DFT results

formula, case, method, remark, highest occupied level of the slab's upper half (relative to vacuum) [eV], lowest unoccupied level of the slab's upper half (relative to vacuum) [eV]
initially bare amorphous InGaZnO4 surface at hydrogen coverage of 3.4 atoms nm⁻², 1.16 nm² supercell, r2SCAN+rVV10, "a rebuilt layer, which a real surface needn't reach; one patch of a glass that a learned potential made", -5.70, -4.46